Formula & Case & Method & Remark & Core-level Si 2p binding-energy shift (relative to the mean line inside the 4H-SiC without the defect) [eV] \\
\hline
SiO$_{2}$/4H-SiC(11-20) system with nitrogen incorporation & Si atom (bonded to 1 H at 1.79 Å and 3 C at 1.83 to 1.86 Å; bonded to the added H; 3.9 Å into the 4H-SiC from the interface) at interstitial H (charge +1; 3.3 Å into the 4H-SiC from the interface) in a stack & r²SCAN ΔSCF on HSE06 geometries & atoms' shifts narrowly missed their lab check; one small model of the interface; the frozen core made Si's shifts 12% too large in test molecules & 1.14 \\